Computed values

tetragonal MoCrIr6 (P4/mmm), -3% uniaxial strain parallel to [100] / GGA-PBEsol / density of states within about 0.2 eV of the Fermi level: 0.652 states/eV per atom / spin polarisation near the Fermi level: 39.48 % / largest spin moment on one atom: 1.893 μB / energy relative to the unstrained cell: 26.45 meV/atom / uniaxial stress, positive in tension: -20.98 GPa